Calculated properties

When ordered HfSe1.5S1.5 (space group Pm) is calculated with r2SCAN+rVV10, the average QTAIM atomic volume of Hf is 12.5 Å3, the average QTAIM atomic volume of Se is 25.9 Å3 and the average QTAIM atomic volume of S is 25.6 Å3.

When ZrRh6Ge3P (space group P-6m2) is calculated with r2SCAN, the imaginary part of the interband dielectric function at 3 eV is 16 and the imaginary part of the interband dielectric function at 5 eV is 10.